First-principles data

According to r²SCAN+rVV10, C14H20O6 [P-1] has an elastic constant C45 of -0.7 GPa, an elastic constant C46 of -1.7 GPa and an elastic constant C56 of 1.1 GPa. According to DFT (r2SCAN), the barium zinc germanide Ba2ZnGe [P21/m] has an elastic constant C46 of -3.3 GPa. At the DFT (r2SCAN) level, the hafnium iridium boride HfIr3B4 [P63/m] shows an elastic constant C11 of 427 GPa, an elastic constant C12 of 151 GPa, an elastic constant C13 of 237 GPa, an elastic constant C33 of 425 GPa and an elastic constant C44 of 107 GPa. At the r²SCAN+rVV10 level, Br12La7P [R-3] shows an elastic constant C15 of -2.8 GPa. According to DFT (r2SCAN), cubic perovskite F3HgRb [Pm-3m] has an elastic constant C11 of 103 GPa, an elastic constant C12 of 39.4 GPa and an elastic constant C44 of 9.9 GPa. According to DFT (r2SCAN), Cs2RuO4 [Pnma] has an elastic constant C11 of 45.0 GPa, an elastic constant C12 of 15.3 GPa, an elastic constant C13 of 15.1 GPa, an elastic constant C22 of 34.7 GPa, an elastic constant C23 of 15.5 GPa and an elastic constant C33 of 36.2 GPa. At the DFT (r2SCAN) level, Ca2GePt4Si3 [P-4m2] shows an elastic constant C11 of 193 GPa, an elastic constant C12 of 76.5 GPa, an elastic constant C13 of 123 GPa, an elastic constant C33 of 203 GPa, an elastic constant C44 of 53.8 GPa and an elastic constant C66 of 5.8 GPa. At the r²SCAN+rVV10 level, MgBr2·9H2O [C2/c] shows an elastic constant C11 of 21.9 GPa, an elastic constant C12 of 10.4 GPa, an elastic constant C13 of 17.5 GPa, an elastic constant C22 of 26.0 GPa, an elastic constant C23 of 13.0 GPa and an elastic constant C33 of 44.4 GPa. At the DFT (r2SCAN) level, O4STe [Cc] shows an elastic constant C46 of -9.3 GPa. At the DFT (r2SCAN) level, the strontium iridium oxide SrIr2O6 [P-31m] shows an elastic constant C11 of 213 GPa, an elastic constant C12 of 123 GPa, an elastic constant C13 of 68.8 GPa, an elastic constant C33 of 103 GPa, an elastic constant C44 of 41.4 GPa and an elastic constant C15 of 12.7 GPa. According to DFT (r2SCAN), the La-In compound LaIn8 [I4/mmm] (remark: elastically unstable) has an elastic constant C11 of 70.0 GPa, an elastic constant C12 of 30.4 GPa, an elastic constant C13 of 44.1 GPa, an elastic constant C33 of 51.5 GPa, an elastic constant C44 of 9.9 GPa and an elastic constant C66 of -5.2 GPa. At the r²SCAN+U+rVV10 level, C4H6NiO6 [P21/c] shows an elastic constant C46 of -10.3 GPa. At the DFT (r2SCAN) level, Cu2Ga2S3Te [C2] shows an elastic constant C11 of 123 GPa, an elastic constant C12 of 60.4 GPa, an elastic constant C13 of 44.0 GPa, an elastic constant C22 of 104 GPa, an elastic constant C23 of 58.9 GPa and an elastic constant C33 of 120 GPa. According to DFT (r2SCAN), BaCa7 [Fm-3m] has an elastic constant C11 of 20.1 GPa, an elastic constant C12 of 13.1 GPa and an elastic constant C44 of 16.4 GPa. At the r²SCAN+rVV10 level, the strontium yttrium indium telluride Sr2YInTe5 [Cmc21] shows an elastic constant C11 of 74.4 GPa, an elastic constant C12 of 17.9 GPa, an elastic constant C13 of 26.7 GPa, an elastic constant C22 of 53.1 GPa, an elastic constant C23 of 24.8 GPa and an elastic constant C33 of 53.5 GPa. According to r²SCAN+U, Co2Fe3O24P6Ti [R3] has an elastic constant C11 of 240 GPa, an elastic constant C12 of 120 GPa, an elastic constant C13 of 79.7 GPa, an elastic constant C33 of 178 GPa, an elastic constant C44 of 34.7 GPa and an elastic constant C14 of 4.8 GPa. At the DFT (r2SCAN) level, the Y-Mg-Pd compound Y3Mg2Pd2 [Cmmm] shows an elastic constant C44 of 23.6 GPa, an elastic constant C55 of 47.8 GPa and an elastic constant C66 of 44.0 GPa. At the DFT (r2SCAN) level, the calcium indium oxide CaIn5O8 [F-43m] shows an elastic constant C11 of 177 GPa, an elastic constant C12 of 120 GPa and an elastic constant C44 of 53.0 GPa. At the DFT (r2SCAN) level, B4C3Ni4Y3 [I4/mmm] shows an elastic constant C11 of 299 GPa, an elastic constant C12 of 115 GPa, an elastic constant C13 of 125 GPa, an elastic constant C33 of 284 GPa, an elastic constant C44 of 75.0 GPa and an elastic constant C66 of 134 GPa. At the DFT (r2SCAN) level, rhombohedral AlBiO3 shows an elastic constant C11 of 311 GPa, an elastic constant C12 of 111 GPa, an elastic constant C13 of 35.7 GPa, an elastic constant C33 of 240 GPa, an elastic constant C44 of 54.8 GPa and an elastic constant C14 of 40.4 GPa. According to r²SCAN+U+rVV10, VBr3 (vanadium tribromide) [P-1] has an elastic constant C45 of 0.1 GPa, an elastic constant C46 of 1.5 GPa and an elastic constant C56 of 0.1 GPa. According to DFT (r2SCAN), the Hf-Ti-Rh-Bi compound HfTiRh2Bi2 [Pm] has an elastic constant C44 of 48.1 GPa, an elastic constant C55 of 48.9 GPa, an elastic constant C66 of 52.2 GPa, an elastic constant C15 of 0.3 GPa, an elastic constant C25 of -0.2 GPa and an elastic constant C35 of -0.1 GPa. According to DFT (r2SCAN), the Ca-Au-Sn compound Ca2AuSn2 [C2/m] has an elastic constant C11 of 98.3 GPa, an elastic constant C12 of 29.1 GPa, an elastic constant C13 of 32.7 GPa, an elastic constant C22 of 105 GPa, an elastic constant C23 of 41.3 GPa and an elastic constant C33 of 87.6 GPa. According to DFT (r2SCAN), CdH2O7P2 [C2/c] has an elastic constant C46 of 7.4 GPa.